CsPbYBr6 (space group P312) by r²SCAN+rVV10 => mean Cs Bader volume 40.6 Å³, mean Pb Bader volume 25.5 Å³, mean Y Bader volume 14.9 Å³, mean Br Bader volume 43.8 Å³
orthorhombic MnVTi (space group #74) by r2SCAN => mean Ti Bader volume 11.6 Å³, mean V Bader volume 14.3 Å³, mean Mn Bader volume 17.2 Å³
rhombohedral K4RbCs3Cl8 (space group #166) by r²SCAN+rVV10 => mean Cs Bader volume 38.6 Å³, mean Rb Bader volume 29.7 Å³, mean K Bader volume 21.9 Å³, mean Cl Bader volume 39.5 Å³
MnRuRhSn (space group F-43m) by r2SCAN => mean Mn Bader volume 10.6 Å³, mean Ru Bader volume 17.5 Å³, mean Rh Bader volume 17.4 Å³, mean Sn Bader volume 15.1 Å³
orthorhombic GaFe4Cr (space group #74) by r2SCAN => mean Cr Bader volume 11.4 Å³, mean Fe Bader volume 12.2 Å³, mean Ga Bader volume 13.6 Å³
orthorhombic YBO2Te (space group #36) by r2SCAN => mean Y Bader volume 14.8 Å³, mean B Bader volume 1.7 Å³, mean O Bader volume 16.5 Å³, mean Te Bader volume 49.4 Å³
orthorhombic InAu6Ca5 (space group #71) by r2SCAN => mean Ca Bader volume 13.3 Å³, mean Au Bader volume 30.8 Å³, mean In Bader volume 22.3 Å³
tetragonal Ga4Ag8Y (space group #139) by r2SCAN => mean Y Bader volume 16.8 Å³, mean Ag Bader volume 18.8 Å³, mean Ga Bader volume 15.3 Å³